{"formula": "the reaction RhCl(CO)2* + H* → Rh(CO)2* + HCl* on Si-terminated MnP-type RhSi(011) (axes b < a < c)", "xc": "rev-vdW-DF2", "remark": "this method missed its lab check", "energy barrier measured from the isolated adsorbed reactants [eV]": 1.42}
{"formula": "the reaction CH3CH2CO* + O* → CH3CHCO* + OH* on Co(0001)", "xc": "rev-vdW-DF2", "remark": "this method missed its lab check", "energy barrier measured from the isolated adsorbed reactants [eV]": 1.17}
{"formula": "surface reaction of acac ligands with adsorbed CH₃OH to adsorbed Hacac and CH₃O on Rh(111)", "case": "Hacac: acetylacetone (enol), acac: acetylacetonate", "xc": "RPBE//rev-vdW-DF2", "remark": "a lower minimum lies just before the saddle", "energy barrier measured from the isolated adsorbed reactants [eV]": 0.47}
{"formula": "*CH₂CHCCH + *O → *CHCHCCH + *OH on Ru(101̄5)", "xc": "rev-vdW-DF2", "remark": "this method missed its lab check", "energy barrier measured from the isolated adsorbed reactants [eV]": 1.45}
{"formula": "SiCH₃(ads) + H(ads) → CH₄(ads) + Si(ads) on Si-terminated tetragonal MoSi₂(112)", "xc": "rev-vdW-DF2", "remark": "this method missed its lab check; the surface itself rearranges", "energy barrier measured from the isolated adsorbed reactants [eV]": 2.17}
{"formula": "surface step RuCl₂(CO)₃* + AlH₂* → RuCl(CO)₃* + AlH₂Cl* on the aluminum-terminated (100) face of RuAl", "xc": "RPBE//rev-vdW-DF2", "remark": "only an estimate, as no saddle converged", "energy barrier measured from the isolated adsorbed reactants [eV]": 0.82}
{"formula": "the reaction TaH* + H* → Ta* + H2* on Si-terminated TaSi2(10-12)", "xc": "optB88-vdW//rev-vdW-DF2", "remark": "the same calculation in rev-vdW-DF2 missed its lab check; the surface itself rearranges", "energy barrier measured from the isolated adsorbed reactants [eV]": 1.22}
{"formula": "*CH₂CHCH₂ + *O → *CH₂CCH₂ + *OH on Mo(321)", "xc": "r²SCAN+rVV10//rev-vdW-DF2", "remark": "the same calculation in rev-vdW-DF2 missed its lab check", "energy barrier measured from the isolated adsorbed reactants [eV]": 1.71}
{"formula": "the reaction CHCHCHCCCHO* + O* → CCHCHCCCHO* + OH* on Ir(211)", "xc": "optB88-vdW//rev-vdW-DF2", "remark": "the same calculation in rev-vdW-DF2 missed its lab check", "energy barrier measured from the isolated adsorbed reactants [eV]": 1.88}
{"formula": "the reaction Al(CH3)2Cl* + TiF4* → Al(CH3)2ClF* + TiF3* on Al-terminated Al3Ti(110)", "xc": "r²SCAN+rVV10//rev-vdW-DF2", "remark": "the same calculation in rev-vdW-DF2 missed its lab check; an adsorbate has partly split; only an estimate, as no saddle converged", "energy barrier measured from the isolated adsorbed reactants [eV]": 1.02}
{"formula": "Langmuir–Hinshelwood step H₂* + Br* → HBr* + H* on Al/Sc-terminated Al₃Sc(111)", "xc": "rev-vdW-DF2", "remark": "this method missed its lab check", "energy barrier measured from the isolated adsorbed reactants [eV]": 1.40}
{"formula": "Ta(CH₃O)₂(NH)* + H* → Ta(CH₃O)(NH)* + CH₃OH* on the N-terminated ε-TaN(101̄1) surface", "xc": "r²SCAN+rVV10//rev-vdW-DF2", "remark": "the same calculation in rev-vdW-DF2 missed its lab check; the saddle is only one stage's, and another may be higher; DFT didn't follow the whole path", "energy barrier measured from the isolated adsorbed reactants [eV]": 3.14}